With r2SCAN+rVV10, we obtain for the reaction SiMe3(NHSiMe3) → hmds* + H* (by N-H scission, opening one of the surface's Si-N bonds; SiMe3(NHSiMe3) = hexamethyldisilazane) on a-Si3N4 slab terminated by NH2 (4.3 nm⁻²) and NH (4.3 nm⁻²) (1.16 nm² cell) (remark: this method missed its lab check on barriers; its edge-sharing tetrahedra may be unusually reactive; one patch of a glass that a learned potential made; the saddle covers only part of the step; the slab has a lower form) an activation barrier (from the adsorbed state) of 1.97 eV and a transition-state energy (relative to the separated reactants) of 1.16 eV.
With rev-vdW-DF2//r2SCAN+rVV10, we obtain for the reaction AsH3(g) → AsH2* + H* (dissociative adsorption) at the two atoms of one dimer (bare Si and bare Si) on clean strained-Si (001) surface (2×1, +1.5% in-plane strain) (2.44 nm² cell) (remark: r2SCAN+rVV10 missed its lab check on barriers) an activation barrier (from the adsorbed state) of 0.52 eV, a transition-state energy (relative to the separated reactants) of -0.33 eV and a reverse barrier of 1.99 eV.